DFT results

DFT-r2SCAN predicts that HfTiMo2N2 (No. 74) has an aggregate shear-wave velocity V_S of 3.850 km/s and a θ_D from the mean sound velocity of 549.0 K.

PET-OMat-S (machine-learned potential) predicts that Sr4Sn2SbP3 (Cm) has an aggregate shear-wave velocity V_S of 1.723 km/s and a θ_D from the mean sound velocity of 185.6 K.

SevenNet-0 (machine-learned potential) predicts that Cs6K4CuAgSb4 (No. 10) has an aggregate shear-wave velocity V_S of 1.306 km/s and a θ_D from the mean sound velocity of 124.1 K.

DFT-HSE06 gives TaV2Ni6Zn3 (No. 65) an aggregate shear-wave velocity V_S of 3.053 km/s and a θ_D from the mean sound velocity of 442.1 K.

PET-OMat-S (machine-learned potential) predicts that Ir4Rh6NiPt3 (No. 1) has an aggregate shear-wave velocity V_S of 2.853 km/s and a θ_D from the mean sound velocity of 389.9 K.

DFT-PBEsol predicts that SrAs2Se2S2 (No. 1) has an aggregate shear-wave velocity V_S of 1.371 km/s and a θ_D from the mean sound velocity of 153.3 K.

DFT-PBEsol predicts that RbKSe5 (Cm) has an aggregate shear-wave velocity V_S of 1.587 km/s and a θ_D from the mean sound velocity of 171.6 K.

DFT-PBEsol predicts that PtAg4Cu3 (Pmmm) has an aggregate shear-wave velocity V_S of 1.948 km/s and a θ_D from the mean sound velocity of 267.8 K.

MACE-MPA-0 (machine-learned potential) gives PdPt3Te7Se (No. 1) an aggregate shear-wave velocity V_S of 1.635 km/s and a θ_D from the mean sound velocity of 188.3 K.

PET-OMAD-S (machine-learned potential) gives Mg5Zr2Ta2 (No. 71) an aggregate shear-wave velocity V_S of 2.307 km/s and a θ_D from the mean sound velocity of 277.7 K.

PET-OMAD-S (machine-learned potential) predicts that SrCaYAgSe4 (No. 10) has an aggregate shear-wave velocity V_S of 2.203 km/s and a θ_D from the mean sound velocity of 249.4 K.

PET-OMat-S (machine-learned potential) gives ZnCd3Hg2S6 (No. 1) an aggregate shear-wave velocity V_S of 1.849 km/s and a θ_D from the mean sound velocity of 210.6 K.

DFT-r2SCAN gives Mn4Ga4AlIn3 (No. 44) (remark: not the ground state; doubtful) an aggregate shear-wave velocity V_S of 2.460 km/s and a θ_D from the mean sound velocity of 305.6 K.

DFT-PBEsol gives MoCo3Ni4 (No. 139) an aggregate shear-wave velocity V_S of 3.442 km/s and a θ_D from the mean sound velocity of 516.2 K.

DFT-PBEsol predicts that Cs3K3Te2SSe3 (No. 146) has an aggregate shear-wave velocity V_S of 1.383 km/s and a θ_D from the mean sound velocity of 134.1 K.

EAM (force field) gives Co3NiPt4 (P1) an aggregate shear-wave velocity V_S of 1.917 km/s and a θ_D from the mean sound velocity of 275.3 K.